DFT results

1. orthorhombic MoWTaNb (No. 35): DFT-PBEsol cell volume per atom 16.4 Å³/atom
2. cubic CoIrZrMg (No. 216), +1.5% biaxial strain in the (110) plane: MACE-MPA-0 (machine-learned potential) (remark: without LO-TO splitting) highest Γ-point phonon frequency 304 1/cm
3. RbMgBi (P4/nmm), -0.75% biaxial strain in the (110) plane: DFT-PBEsol ΔE vs. the undeformed cell 0.581 meV atom⁻¹, half-trace of the in-plane stress tensor (compression negative) -0.345 GPa
4. Cs2Li2Cd2Se3S (C2): PBEsol+D3 (remark: doubtful: it includes the strain energy of another functional's geometry) formation enthalpy -1.11 eV/atom